DFT results

We ran ωB97M-V/C-PCM//B3LYP-D4 on the aqueous cleavage of the Si-Si bond of Si(OH)3-SiH3 (a cluster model of silicon) by acid hydrolysis with H3O⁺ (3 further explicit waters, etchant at 1 mol/L, associative path) (remark: this method missed its lab check; probably too high, as the hydronium must stay beside the bond) and found that its Gibbs energy of the reactant complex relative to the separated reactants (25 °C) is 26.7 kJ/mol, its Gibbs energy of the first transition state relative to the separated reactants (Si-O forms and H transfer, 25 °C) is 86.4 kJ/mol, its Gibbs energy of the intermediate relative to the separated reactants (adduct, 25 °C) is 83.5 kJ/mol, its Gibbs energy of the second transition state relative to the separated reactants (Si-Si breaks and 3 H transfers, 25 °C) is 158.2 kJ/mol and its Gibbs energy of the product complex relative to the separated reactants (25 °C) is -68.9 kJ/mol.

When the gas-phase conversion of HfCl₄ to Hf(CH₃O)Cl₃ via protonolysis by CH₃OH with release of HCl is calculated with transition-state theory with Eckart tunneling on PW6B95-D3(BJ)//ωB97X-D3(BJ) (remark: the same calculation in ωB97M-V missed its lab check on rates), the log10 of the rate constant in cm³ molecule⁻¹ s⁻¹ (100 °C, high-pressure limit) is -14.4, the log10 of the rate constant in cm³ molecule⁻¹ s⁻¹ (200 °C, high-pressure limit) is -14.3, the log10 of the rate constant in cm³ molecule⁻¹ s⁻¹ (300 °C, high-pressure limit) is -14.1 and the log10 of the rate constant in cm³ molecule⁻¹ s⁻¹ (400 °C, high-pressure limit) is -14.0.

We ran HISS on a substitutional Co impurity in diamond-cubic germanium (M_tot = 0 μ_B at q = +1, M_tot = 1 μ_B at q = 0) (remark: may be a broken-symmetry spin state; one charge would lose its carrier to a band; this level is far from its measurements; this method missed its lab check) and found that its transition level above valence band (+1/0) is -0.14 eV and its transition level below conduction band (+1/0) is 1.20 eV. Experiment gives Ge (Fd-3m) a defect level above the valence band of 0.09 eV (for Co, donor) and a defect level below the conduction band of 0.57 eV (for Co, donor).

We ran RPBE//rev-vdW-DF2 on SiBrCl on Si-terminated NbSi₂(101̄2) (remark: the same calculation in rev-vdW-DF2 missed its lab check) and found that its formation energy (against HCl(g), SiH4(g), HBr(g) and H2(g)) is -1.39 eV.

When a single gas-phase pair of neutral S and In atoms (interaction energy as a fraction of the bare internuclear repulsion, lowest state identified) is calculated with scalar-relativistic r2SCAN (remark: not checked against measurements; the basis may hold a barely bound electron too tightly), the screening function (0.45 Å apart) is 0.0773.

We ran scalar-relativistic MP2 on a single gas-phase pair of neutral I and Hg atoms (lowest-lying state found, measured from the free-atom dissociation limit) (remark: not checked against measurements) and found that its interaction energy (1 Å apart) is 366.8 eV, its interaction energy (1.1 Å apart) is 234.5 eV, its interaction energy (1.2 Å apart) is 151.2 eV, its interaction energy (1.3 Å apart) is 98.38 eV, its interaction energy (1.4 Å apart) is 64.56 eV and its interaction energy (1.5 Å apart) is 42.55 eV.

When an O atom (bonded to 1 In, 1 Ga and 2 Zn; to 1 In, 1 Ga and 1 Zn without the defect; 3.08 Å from the defect) at an O vacancy holding two H (charge 0; as two H on metals; the missing O was bonded to 1 Ga and 2 Zn; nearest metals Zn at 1.5 Å, Zn at 2.7 Å, Zn at 2.8 Å, Zn at 3.5 Å and Ga at 3.5 Å) in amorphous InGaZnO₄ (a-InGaZnO₄) is calculated with LAK on r2SCAN geometries (remark: such values missed their lab check; a learned potential made the glass; the structure isn't a minimum in HSE06; includes a lasting rearrangement of the glass; the sign means little, as η is near 1), the quadrupole coupling C_Q of ¹⁷O is 2.81 MHz.

When an O atom (bonded to 2 In, 1 Ga and 1 Zn; 3.72 Å from the defect) at an O vacancy holding two H (charge 0; as two H on metals; the missing O was bonded to 4 In; nearest metals In at 2.1 Å, In at 2.2 Å, In at 2.6 Å, In at 2.6 Å and In at 3.3 Å) in amorphous multicomponent oxide with In, Ga and Zn cations in a mole ratio of 4:2:3 is calculated with DFT-r2SCAN (remark: not checked against measurements; a learned potential made the glass; with the core hole its sign may differ), the initial-state O 1s binding-energy shift (relative to its element's mean in the defect-free film) is -0.57 eV and the initial-state O 1s binding-energy shift (relative to the same atom without the defect) is -0.28 eV.